Calculated properties

r2SCAN meta-GGA predicts that LaGaSn (space group Cc) has a mean Bader atomic volume of lanthanum of 24.8 Å^3, a mean Bader atomic volume of gallium of 23.7 Å^3 and a mean Bader atomic volume of tin of 32.1 Å^3. r2SCAN+rVV10 predicts that ZnMn2O8 (space group P-3) has an electron effective mass of 2.00 m_0.